Simulation summary

PBEsol predicts that Cd3MnS4 (Pmm2) has a net magnetic moment μ of 0.00 μB/atom.
PBE predicts that HfCrN (Cmmm, orthorhombic) has a net magnetic moment μ of 0.24 μB/atom.